We ran DFT-LDA on a freestanding sheet of monoclinic MoSSe (Cm) (N = 2 layers) (remark: doubtful) and found that its electron affinity is 4.34 eV.

We ran PBE0@PBE on a sheet of BiSbS3 (R3m) (2 layers) (remark: doubtful) and found that its electron affinity is 4.75 eV.

We ran WC on the (10-10) surface of wurtzite magnesium telluride (4.0 Å thin film) and found that its electron affinity is 2.98 eV.

We ran GGA-PBE on the (001) surface of scheelite hafnium germanate (8.0 Å thin film) and found that its electron affinity is 4.02 eV.

Experiment gives AlN (phase not stated) an electron affinity of 1.9 eV (clean surface, approximate). We ran GGA-PBEsol on the (10-10) surface of layered hexagonal aluminum nitride (P63/mmc) (14.3 Å thin film) and found that its electron affinity is 2.78 eV.

We ran GGA-PBE on a freestanding sheet of Ga3In3S3Te2Se (remark: doubtful) and found that its electron affinity is 3.59 eV.

We ran GGA-PBEsol on a (001) film of SiO2 (about 9 Å thick, with S for the outermost O) and found that its electron affinity is 4.18 eV.

We ran GGA-PBEsol on the (001) surface of monoclinic GaBiO3 (C2/m) (20.7 Å thin film) and found that its electron affinity is 3.32 eV.

Experiment gives GaN (P63mc) an electron affinity of 4.11 eV (n-type). When the (110) surface of zincblende gallium(III) nitride (F-43m) (11.0 Å thin film) is calculated with PBEsol+D3(BJ), the electron affinity is 3.90 eV.

When the (0001) surface of phenacite-type germanium(IV) nitride (6.2 Å thin film) is calculated with DFT-LDA, the electron affinity is 5.49 eV.

We ran HSE06@PBE on a freestanding sheet of monoclinic ordered GeS0.5Se0.5 (P21/m) (1L nanosheet) and found that its electron affinity is 3.05 eV.

We ran revPBE+D3(BJ) on the (010) surface of monoclinic ordered AlP0.4As0.6 (Cm) (4.0 Å thin film) and found that its electron affinity is 3.64 eV.